ReMoS$_{4}$, free-standing 2D crystal, +1.6% equibiaxial in-plane strain by WC -> DOS within ~0.2 eV of E$_{F}$ 0.588 states/eV per atom
ordered Sn$_{0.25}$Si$_{0.25}$Ge$_{0.5}$ (space group P3m1, no. 156), P3m1 ordered phase, 100% dissimilar pairs by PBEsol -> density ρ 4.901 g/cm3, average nearest-neighbor distance 2.465 Å
Ti$_{3}$Sr$_{2}$BaO$_{9}$ (space group P-3m1, no. 164) by MACE-MPA-0+D3(BJ) (machine-learned potential) -> single-crystal elastic constant C44 108.6 GPa, VRH Poisson's ratio 0.242, v$_{L}$ (polycrystal) 7.825 km s⁻¹, polycrystalline shear wave velocity 4.567 km s⁻¹, Θ$_{D}$ (elastic) 653.1 K
ordered AlP$_{0.8}$As$_{0.2}$ (space group I-4, no. 82) by r2SCAN (remark: without LO-TO splitting) -> maximum zone-center phonon frequency (no LO-TO splitting) 435 cm-1
MgGeSi$_{2}$N$_{4}$ (space group I-4, no. 82) by PBE -> computed energy gap 0.00 eV
Ti3W3Ru7 (space group R3m), +1.2% biaxial strain in the (0001) plane by PET-OMat-S (machine-learned potential) -> energy relative to the unstrained structure 4.338 meV per atom, avg. in-plane stress (+ = tension) 3.815 GPa
Ni$_{3}$FeB$_{4}$ (space group Cm, no. 8) by SevenNet-0 (machine-learned potential) -> bulk modulus B 257 GPa
AuCo2Sn (space group P-6m2), no spin by LAK -> computed energy gap 0.00 eV